Computed values

Task: estimate the HSE06 with r2SCAN's spin-orbit shift result for a WTeS/PtS₂ van der Waals heterostructure.
Answer: theoretical band gap of PtS₂ 2.621 eV and theoretical band gap of WTeS 1.649 eV

Q: What does r2SCAN+rVV10 give for tetragonal TiAl(101) on a tetragonal Zr₃GeO₈(101) substrate (remark: this method failed a lab check: work of separation)?
A: The separation work is 2.07 J m⁻².